Computed values

r2SCAN run on AmRb₂O₄ (space group I4/mmm, tetragonal) finished: number of 4p electrons per rubidium atom in filled states = 5.9, occupied Rb 4p band center relative to the valence band maximum = -10.08 eV, number of 6d electrons per americium atom in filled states = 1.6, occupied Am 6d band center relative to the valence band maximum = -3.58 eV, number of 5f electrons per americium atom in filled states = 5.8, occupied Am 5f band center relative to the valence band maximum = -2.16 eV
r2SCAN run on InMgSc (space group P6₃/mmc, hexagonal) finished: dNN(Mg–In) = 2.80 Å, dNN(Sc–Mg) = 3.24 Å
r²SCAN+rVV10 run on KHg2RuBr8 (space group P-1) finished: in-plane conduction-band effective mass = 5.8 m₀, n-type DOS effective mass = 2.8 m₀, effective conduction band density of states (300 K) = 1.2e+20 cm^-3, splitting between the lowest CB and the next like-spin CB = 0.78 eV, energy offset to the CBM of the other spin channel = 0.82 eV, valence-band hole effective mass = 2.6 m₀
GW (G0W0 from r²SCAN) run on Ga₂BaB₂O₇ (space group Cmcm, orthorhombic) finished: calculated minimum direct band gap = 7.15 eV, spectral weight of the quasiparticle peak at the VBM = 0.79, CBM quasiparticle weight Z = 0.85, calculated fundamental gap including spin–orbit effects = 7.11 eV, calculated smallest same-k valence-to-conduction gap with SOC = 7.15 eV
r2SCAN run on Pd₃MgY₂ (space group P-3m1, trigonal) finished: Vzz(Mg) = -0.25 ×10²¹ V/m², Mg quadrupolar asymmetry parameter ηQ = 0.00, abs(CQ) for Mg = 1.18 MHz, highest Mg NQR frequency = 0.354 MHz
r2SCAN run on AgMgBa (space group P-62m, hexagonal) finished: number of 5p electrons per barium atom in filled states = 6.0, band center ε_5p − EF of occupied Ba states = -14.13 eV, number of 4d electrons per silver atom in filled states = 9.9, band center ε_4d − EF of occupied Ag states = -5.01 eV
r²SCAN+rVV10 run on Np₃Tl₄LiTe₈ (space group R-3m, rhombohedral) finished: plasma frequency = 1.47 eV, Fermi-surface rms average of vF = 2.41 ×10⁵ m/s, ρλ = 60.7 ×10⁻¹⁶ Ω m², minimum plasma energy ħω_p = 1.33 eV, maximum plasma frequency = 1.53 eV, ρ0λ along the best axis = 54.4 ×10⁻¹⁶ Ω m²
r²SCAN+U run on RuCrLaO₆ (space group P-1, triclinic) finished: magnetization M = 0.00 μ_B/atom
r²SCAN+U shifted to the HSE06 gap run on Ni₃PtO₈B₂ (space group C2/m, monoclinic) finished: real part of the refractive index at 589 nm with the electric field 33° off the a axis = 2.15, index of refraction for b-polarized light (589 nm) = 2.20, refractive index (589 nm, 33° from c) = 2.30
r²SCAN+U run on 6H-Ru₂NiBa₃O₉ finished: number of 2p electrons per oxygen atom in filled states = 5.1, occupied O 2p band center relative to the valence band maximum = -2.94 eV
r2SCAN run on Al₃PtSc₂ (space group R-3m, rhombohedral) finished: real part of the dielectric function at 633 nm = -6.5, optical dielectric constant (imaginary part, 633 nm) = 18
r²SCAN+rVV10 run on SrSn2Cl6·5H2O (space group C2/c) finished: elastic stiffness C46 = -0.8 GPa